Computed values

Q: What does LAK on r2SCAN geometries give for an In atom (bonded to 5 O at 2.06 to 2.28 Å) in a-InZnO (In:Zn = 2:1) (defect-free, quenched sample 4) (remark: such values missed their lab check, which had only other elements; a learned potential made the glass; the sign means little, as η is near 1)?
A: The quadrupole coupling C_Q of ¹¹⁵In is -194 MHz.